At the r²SCAN level, Ca7Ge2Bi2 [R-3m, no. 166] shows a crystallographic density Dx of 3.85 g/cm^3, a formation energy with respect to competing phases of 39 meV/atom and an E_coh of 3.31 eV per atom.
At the HSE level, ScSbSe3 [Pnma, no. 62] shows a calculated Eg of 1.74 eV.
At the r2SCAN+rVV10, from the Fermi surface level, Cs4Pd [I4/mmm, no. 139] shows an average Drude plasma frequency of 1.53 eV.
At the r²SCAN level, Al2SeO6 [P321, no. 150] shows a crystallographic density Dx of 4.75 g/cm^3, a formation energy with respect to competing phases of 29 meV/atom and an E_coh of 5.06 eV per atom.